Al(CH3CH(CH2)CH3)2(CH2CHCH2) adsorbed on Al/Ni-terminated NiAl(110) / optB88-vdW//rev-vdW-DF2 (remark: the same calculation in rev-vdW-DF2 missed its lab check on binding energies; some starts fell apart, so it may be short-lived) / harmonic Gibbs free energy of adsorption at 10 Pa and 200 °C -0.08 eV / harmonic Gibbs free energy of adsorption at 10 Pa and 300 °C 0.22 eV / harmonic Gibbs free energy of adsorption at 10 Pa and 400 °C 0.52 eV
C2H6 adsorbed on Rh(211) / r2SCAN+rVV10//rev-vdW-DF2 (remark: the same calculation in rev-vdW-DF2 missed its lab check on binding energies; the slab's lower magnetic state isn't used) / harmonic Gibbs free energy of adsorption at 10 Pa and 200 °C 0.44 eV / harmonic Gibbs free energy of adsorption at 10 Pa and 300 °C 0.64 eV / harmonic Gibbs free energy of adsorption at 10 Pa and 400 °C 0.84 eV
Ti(N(CH3)2)3Cp adsorbed on Si-terminated C49-TiSi2(021) (axes a < c < b) / r2SCAN+rVV10//rev-vdW-DF2 (remark: the same calculation in rev-vdW-DF2 missed its lab check on binding energies) / harmonic Gibbs free energy of adsorption at 10 Pa and 200 °C 0.30 eV / harmonic Gibbs free energy of adsorption at 10 Pa and 300 °C 0.63 eV / harmonic Gibbs free energy of adsorption at 10 Pa and 400 °C 0.96 eV
BH₂N(C(CH₃)(NCH₃))(CH₃)/Ir(111) / r2SCAN+rVV10//rev-vdW-DF2 (remark: the same calculation in rev-vdW-DF2 missed its lab check on binding energies; a bond is so stretched that an adsorbate may be little more than its pieces; some starts fell apart, so it may be short-lived) / harmonic Gibbs free energy of adsorption at 10 Pa and 200 °C -1.94 eV / harmonic Gibbs free energy of adsorption at 10 Pa and 300 °C -1.59 eV / harmonic Gibbs free energy of adsorption at 10 Pa and 400 °C -1.26 eV
H2 adsorbed on Mo(111) / rev-vdW-DF2 (remark: this method missed its lab check on binding energies) / harmonic Gibbs free energy of adsorption at 10 Pa and 200 °C 0.72 eV / harmonic Gibbs free energy of adsorption at 10 Pa and 300 °C 0.91 eV / harmonic Gibbs free energy of adsorption at 10 Pa and 400 °C 1.11 eV
O₂ adsorbate on the Si termination of hexagonal MoSi₂(10-11) / r2SCAN+rVV10//rev-vdW-DF2 (remark: the same calculation in rev-vdW-DF2 missed its lab check on binding energies) / harmonic Gibbs free energy of adsorption at 10 Pa and 200 °C -1.66 eV / harmonic Gibbs free energy of adsorption at 10 Pa and 300 °C -1.42 eV / harmonic Gibbs free energy of adsorption at 10 Pa and 400 °C -1.17 eV
CH₃CH₂I_ads on platinum (111) / optB88-vdW//rev-vdW-DF2 (remark: the same calculation in rev-vdW-DF2 missed its lab check on binding energies) / harmonic Gibbs free energy of adsorption at 10 Pa and 200 °C 0.03 eV / harmonic Gibbs free energy of adsorption at 10 Pa and 300 °C 0.27 eV / harmonic Gibbs free energy of adsorption at 10 Pa and 400 °C 0.51 eV
N(CH₃)₃ adsorbed on the Al/Rh termination of RhAl(110) / rev-vdW-DF2 (remark: this method missed its lab check on binding energies) / harmonic Gibbs free energy of adsorption at 10 Pa and 200 °C 0.25 eV / harmonic Gibbs free energy of adsorption at 10 Pa and 300 °C 0.50 eV / harmonic Gibbs free energy of adsorption at 10 Pa and 400 °C 0.74 eV
SiH4 adsorbed on Ni-terminated δ-Ni2Si(100) (axes b < a < c) / optB88-vdW//rev-vdW-DF2 (remark: the same calculation in rev-vdW-DF2 missed its lab check on binding energies) / harmonic Gibbs free energy of adsorption at 10 Pa and 200 °C -0.43 eV / harmonic Gibbs free energy of adsorption at 10 Pa and 300 °C -0.20 eV / harmonic Gibbs free energy of adsorption at 10 Pa and 400 °C 0.03 eV
CH₄_ads on tungsten (110) / optB88-vdW//rev-vdW-DF2 (remark: the same calculation in rev-vdW-DF2 missed its lab check on binding energies) / harmonic Gibbs free energy of adsorption at 10 Pa and 200 °C 0.62 eV / harmonic Gibbs free energy of adsorption at 10 Pa and 300 °C 0.77 eV / harmonic Gibbs free energy of adsorption at 10 Pa and 400 °C 0.91 eV
adsorbed RuF₃ on the Ru/Si-terminated (110) surface of CsCl-type RuSi / RPBE//rev-vdW-DF2 (remark: the same calculation in rev-vdW-DF2 missed its lab check on binding energies) / harmonic Gibbs free energy of adsorption at 10 Pa and 200 °C -1.13 eV / harmonic Gibbs free energy of adsorption at 10 Pa and 300 °C -0.82 eV / harmonic Gibbs free energy of adsorption at 10 Pa and 400 °C -0.51 eV
NH₃_ad on N-term. ε-TaN(10-11) / optB88-vdW//rev-vdW-DF2 (remark: the same calculation in rev-vdW-DF2 missed its lab check on binding energies) / harmonic Gibbs free energy of adsorption at 10 Pa and 200 °C -0.55 eV / harmonic Gibbs free energy of adsorption at 10 Pa and 300 °C -0.33 eV / harmonic Gibbs free energy of adsorption at 10 Pa and 400 °C -0.11 eV
surface-bound HCHO on silicon-terminated TaSi₂(10-12) / optB88-vdW//rev-vdW-DF2 (remark: the same calculation in rev-vdW-DF2 missed its lab check on binding energies; the surface itself rearranges) / harmonic Gibbs free energy of adsorption at 10 Pa and 200 °C -0.69 eV / harmonic Gibbs free energy of adsorption at 10 Pa and 300 °C -0.42 eV / harmonic Gibbs free energy of adsorption at 10 Pa and 400 °C -0.15 eV
IrF₅ adsorbed on the Al/Ir termination of IrAl(110) / rev-vdW-DF2 (remark: this method missed its lab check on binding energies; some starts fell apart, so it may be short-lived) / harmonic Gibbs free energy of adsorption at 10 Pa and 200 °C -4.46 eV / harmonic Gibbs free energy of adsorption at 10 Pa and 300 °C -4.15 eV / harmonic Gibbs free energy of adsorption at 10 Pa and 400 °C -3.84 eV
CH₂CNH adsorbed on the Ni/Si termination of NiSi(111) / rev-vdW-DF2 (remark: this method missed its lab check on binding energies) / harmonic Gibbs free energy of adsorption at 10 Pa and 200 °C -1.17 eV / harmonic Gibbs free energy of adsorption at 10 Pa and 300 °C -0.87 eV / harmonic Gibbs free energy of adsorption at 10 Pa and 400 °C -0.58 eV
SiH2I2 adsorbed on Si-terminated Mo3Si(110) / optB88-vdW//rev-vdW-DF2 (remark: the same calculation in rev-vdW-DF2 missed its lab check on binding energies; some starts fell apart, so it may be short-lived) / harmonic Gibbs free energy of adsorption at 10 Pa and 200 °C -0.42 eV / harmonic Gibbs free energy of adsorption at 10 Pa and 300 °C -0.14 eV / harmonic Gibbs free energy of adsorption at 10 Pa and 400 °C 0.13 eV
C₆H₆/β-Mo₂N(001) (mixed Mo/N termination) / RPBE//rev-vdW-DF2 (remark: the same calculation in rev-vdW-DF2 missed its lab check on binding energies) / harmonic Gibbs free energy of adsorption at 10 Pa and 200 °C 0.33 eV / harmonic Gibbs free energy of adsorption at 10 Pa and 300 °C 0.60 eV / harmonic Gibbs free energy of adsorption at 10 Pa and 400 °C 0.85 eV
Br adatom on Si-terminated tetragonal WSi₂(112) / optB88-vdW//rev-vdW-DF2 (remark: the same calculation in rev-vdW-DF2 missed its lab check on binding energies) / harmonic Gibbs free energy of adsorption at 10 Pa and 200 °C -2.31 eV / harmonic Gibbs free energy of adsorption at 10 Pa and 300 °C -2.11 eV / harmonic Gibbs free energy of adsorption at 10 Pa and 400 °C -1.91 eV
SiH₄/ScSi(010) (Sc/Si-terminated, axis convention c < a < b) / RPBE//rev-vdW-DF2 (remark: the same calculation in rev-vdW-DF2 missed its lab check on binding energies) / harmonic Gibbs free energy of adsorption at 10 Pa and 200 °C 0.45 eV / harmonic Gibbs free energy of adsorption at 10 Pa and 300 °C 0.67 eV / harmonic Gibbs free energy of adsorption at 10 Pa and 400 °C 0.90 eV
surface-bound SiCl₄ on silicon-terminated Mo₅Si₃(110) / r2SCAN+rVV10//rev-vdW-DF2 (remark: the same calculation in rev-vdW-DF2 missed its lab check on binding energies) / harmonic Gibbs free energy of adsorption at 10 Pa and 200 °C 0.75 eV / harmonic Gibbs free energy of adsorption at 10 Pa and 300 °C 0.98 eV / harmonic Gibbs free energy of adsorption at 10 Pa and 400 °C 1.20 eV
SiClI₃(ads) on TiSi(210) (Si-term., b < c < a) / rev-vdW-DF2 (remark: this method missed its lab check on binding energies; an adsorbate has partly split; some starts fell apart, so it may be short-lived) / harmonic Gibbs free energy of adsorption at 10 Pa and 200 °C -1.04 eV / harmonic Gibbs free energy of adsorption at 10 Pa and 300 °C -0.78 eV / harmonic Gibbs free energy of adsorption at 10 Pa and 400 °C -0.53 eV
cyclo[C(CH₂CH₃)CH₂CH₂CH₂CH] surface species on ruthenium (10-11) / optB88-vdW//rev-vdW-DF2 (remark: the same calculation in rev-vdW-DF2 missed its lab check on binding energies) / harmonic Gibbs free energy of adsorption at 10 Pa and 200 °C -0.38 eV / harmonic Gibbs free energy of adsorption at 10 Pa and 300 °C -0.09 eV / harmonic Gibbs free energy of adsorption at 10 Pa and 400 °C 0.19 eV
surface-bound SiH₂Cl₂ on silicon-terminated NbSi₂(10-12) / optB88-vdW//rev-vdW-DF2 (remark: the same calculation in rev-vdW-DF2 missed its lab check on binding energies; some starts fell apart, so it may be short-lived) / harmonic Gibbs free energy of adsorption at 10 Pa and 200 °C 0.45 eV / harmonic Gibbs free energy of adsorption at 10 Pa and 300 °C 0.70 eV / harmonic Gibbs free energy of adsorption at 10 Pa and 400 °C 0.96 eV
H2 adsorbed on Si-terminated PtSi(011) (axes b < a < c) / rev-vdW-DF2 (remark: this method missed its lab check on binding energies) / harmonic Gibbs free energy of adsorption at 10 Pa and 200 °C 0.66 eV / harmonic Gibbs free energy of adsorption at 10 Pa and 300 °C 0.80 eV / harmonic Gibbs free energy of adsorption at 10 Pa and 400 °C 0.93 eV
CFCOH_ads on copper (111) / optB88-vdW//rev-vdW-DF2 (remark: the same calculation in rev-vdW-DF2 missed its lab check on binding energies) / harmonic Gibbs free energy of adsorption at 10 Pa and 200 °C -1.24 eV / harmonic Gibbs free energy of adsorption at 10 Pa and 300 °C -0.96 eV / harmonic Gibbs free energy of adsorption at 10 Pa and 400 °C -0.68 eV
CH₂CCCCH₂ adsorbed on the Co/Si termination of CoSi₂(110) / r2SCAN+rVV10//rev-vdW-DF2 (remark: the same calculation in rev-vdW-DF2 missed its lab check on binding energies) / harmonic Gibbs free energy of adsorption at 10 Pa and 200 °C -2.19 eV / harmonic Gibbs free energy of adsorption at 10 Pa and 300 °C -1.88 eV / harmonic Gibbs free energy of adsorption at 10 Pa and 400 °C -1.56 eV
Al(N(CH₃)₂)Cl₂* on Al-terminated Al₃Ti(110) / optB88-vdW//rev-vdW-DF2 (remark: the same calculation in rev-vdW-DF2 missed its lab check on binding energies) / harmonic Gibbs free energy of adsorption at 10 Pa and 200 °C -1.06 eV / harmonic Gibbs free energy of adsorption at 10 Pa and 300 °C -0.77 eV / harmonic Gibbs free energy of adsorption at 10 Pa and 400 °C -0.49 eV